First-principles data

TASK gives C on Si's site near the interface of nitrided SiO2 on 4H-SiC(11-20) (on the 4H-SiC side, 3.7 Å from interface 2, site with 4 C nearest neighbors) (remark: one site in one model; shallow levels aren't counted) a stable charge state at the VBM of 4H-SiC of 0.00 e and an equilibrium charge state at EF = EC in 4H-SiC of -1 e.